Crystal	Symmetry	Theory	Excess of the least direct gap over the band gap in PBE-1/2 [eV]
RbLaSe2	R-3m	PBE-1/2	0.21